Calculated properties

Calculations on orthorhombic O1 Ti3 Zn1 in Cmcm with r²SCAN yield a London magnetic penetration depth of the defect-free crystal of 70 nm, a ξ_0 (clean limit, r2SCAN + any SOC correction) of 542 nm, an electron–phonon coupling constant times mean square phonon energy (r2SCAN, including any spin–orbit correction) of 356 meV² and an α²F-weighted log-average phonon energy from r2SCAN, including any correction for SOC of 23.9 meV.